Calculated properties

LiSi2N3 [Cmc21] by DD-r²SCANH → DD-r2SCANH minimum direct gap minus fundamental gap 0.51 eV
monoclinic CuHgInTe3 [Cm] by r2SCAN meta-GGA (remark: without scattering by electrons) → lattice thermal conductivity κa at room temperature from r2SCAN BTE calculations 1.59 W/mK, component of the lattice thermal conductivity tensor along b at room temperature (DFT-r2SCAN, BTE) 1.94 W/mK, c-axis κ_lat at room temperature from first-principles Boltzmann transport (r²SCAN) 1.55 W/mK, directionally averaged lattice thermal conductivity κl at room temperature for a monoisotopic composition (Peierls–Boltzmann equation, r2SCAN) 1.66 W/mK, lattice contribution to the thermal conductivity at room temperature, maximized over direction (Boltzmann equation, r2SCAN functional) 1.94 W/mK
orthorhombic Ti3Sn7O20 [Cmmm] by HSE06 hybrid DFT → double refraction at 193 nm calculated from HSE06 hybrid-functional bands 0.204, n(193 nm, HSE06) 1.98
orthorhombic copper disulfide [Pnnm] by r²SCAN+rVV10, for the best-conducting or the mean polarisation → Epl of the lowest plasmon mode (best-conducting or average polarization) 2.12 eV
chalcopyrite magnesium silicon phosphide by r²SCAN+rVV10 with independent particles and HSE06's gap, where absorption reaches 1 per μm (remark: 0.89 eV above the gap) → absorption onset (α = 1 μm⁻¹) 2.85 eV
monoclinic Ni2V4O9 [Cc] by r²SCAN+U → calculated density 5.20 g/cm^3, decomposition energy (negative if stable) 21 meV atom⁻¹
orthorhombic BaPdBi [Pnma] by r2SCAN meta-GGA → calculated density 8.68 g/cm^3, decomposition energy (negative if stable) 49 meV atom⁻¹, cohesive energy Ec 3.61 eV per atom, D(EF) 0.80 per eV per atom
hexagonal AlTi4N3 [P63/mmc], wavelength: 633, thickness: 10 by r2SCAN meta-GGA → colour coordinate b* 10, C* (CIE L*C*h) 10, flat-surface solar absorptance 39 %, visible light transmittance of a film 10 nm thick 22 %, width of the hyperbolic energy window 0.00 eV, reflectance difference between polarizations at 633 nm 10 points